{"formula": "SnGaTi6", "sg": "Pmm2", "xc": "PET-OMAD-S (machine-learned potential)", "remark": "without LO-TO splitting", "highest-frequency Γ mode without LO–TO splitting [cm^-1]": 290}
{"formula": "IrAlO4", "sg": "I41md", "case": "at 10 GPa", "xc": "DFT-PBEsol", "remark": "doubtful: two programs disagree under PBEsol", "reflectivity at 589 nm [%]": 22.39, "Im(ñ) at 589 nm": 1.013, "refractive index at a wavelength of 193 nm": 2.334, "Im(ñ) at 193 nm": 0.797}